Calculated properties

B_Si at the (103)[010] symmetric tilt grain boundary in C11b WSi2 (optimal segregation site, A = 1.00 nm² per solute atom) was studied in r²SCAN, where its minimum B-W distance from the solute equals 2.37 Å, its minimum B-Si distance from the solute equals 2.39 Å, its atoms-in-molecules (AIM) charge of the B solute atom equals -0.66 e and its V_Voronoi of the B solute equals 12.9 Å³.